Calculations on an O vacancy with added N near the interface of amorphous HfO2 on monolayer WSe2 (within non-crystalline HfO₂, 2.0 Å from interface no. 1) with TASK (remark: one site in one model; one charge is only metastable; includes a wider rearrangement of the stack; the same calculation in HSE06 missed its lab check) yield an Et − EV (+1/-1, ML WSe₂) of -0.03 eV.